Calculated properties

With DFT (r2SCAN), we obtain for monoclinic Sr3Pt2P4 [C2/m, no. 12] an interband imaginary permittivity ε″ at 0.5 eV of 13, an interband imaginary permittivity ε″ at 0.75 eV of 6.7, an interband imaginary permittivity ε″ at 1 eV of 7.7, an interband imaginary permittivity ε″ at 1.25 eV of 7.8, an interband imaginary permittivity ε″ at 1.5 eV of 9.3 and an interband imaginary permittivity ε″ at 2 eV of 9.3.

Calculations on Th2PuO6 [P-3m1] with hybrid DFT (HSE06) yield a calculated smallest direct band-gap energy Eg,dir of 3.25 eV.